DFT results

Mn4FeAl2O (P-3m1) / SevenNet-l3i5 (machine-learned potential) (remark: doubtful: it relaxed to a cell whose proportions differ from the given one's by over 8%) / volume per atom: 13.2 Å3/atom
AgAuCu4 (C2/m), -1% uniaxial strain along [010] / EAM (force field) / volume per atom: 13.9 Å3/atom
Al2TeO6 (P-31m), -3% biaxial strain in the (11-20) plane / HSE / volume per atom: 8.8 Å3/atom
MnHgTe2 (R-3m), spins parallel / LDA / volume per atom: 23.6 Å3/atom
Cd2Al3 (P-3m1) / r2SCAN+D3(BJ)+SOC / volume per atom: 20.8 Å3/atom
Ti2Co2Al (Immm) / vdW-DF3-opt1 / volume per atom: 13.4 Å3/atom
Sr2NbN3 (C2/c), -1% biaxial strain in the (001) plane / r²SCAN / volume per atom: 17.5 Å3/atom
BaV5O8 (P4/m) / r²SCAN / volume per atom: 10.7 Å3/atom